DFT results

formula	symmetry	system	functional	remark	surface energy [J/m²]
PuIr2Si2(100) surface	P4/nmm	8.2 Å slab	rVV10	not the ground state; doubtful: it includes the strain energy of another functional's geometry	1.7
Heusler ScPd2Sn	Fm-3m	(110) surface, 11.5 Å film	r²SCAN	-	1.2
Ca3Zn2Ga(10-10) surface	P-3m1	13.3 Å slab	MACE-MPA-0 (machine-learned potential)	-	0.7
Y2PTe(11-20) surface	P63/mmc	6.1 Å slab	r²SCAN	-	1.2
WCrFeAl	F-43m	(110) surface, 4.1 Å film	PBEsol+SOC	-	2.6
Au2Cu3InSn6(10-10) surface	P-3m1	11.2 Å slab	r²SCAN	-	0.6
PbSn2Te3(100) surface	Immm	6.7 Å slab	PET-MAD-S 1.6 (machine-learned potential)	-	0.5
Ag4Sn(101) surface	I4/m	7.1 Å slab	r²SCAN	-	0.9
Zr2N2S(11-20) surface	P-3m1	3.6 Å slab	PET-OMat-S (machine-learned potential)	-	1.3
NaInSe2(11-20) surface	R-3m	4.0 Å slab	PET-MAD-S 1.6 (machine-learned potential)	-	0.3
TaVWSi6(100) surface	Fmm2	9.1 Å slab	r²SCAN	-	2.2
BaIrP	Cmce	(001) surface, 15.4 Å film	r2SCAN+SOC	doubtful: it includes the strain energy of another functional's geometry	1.4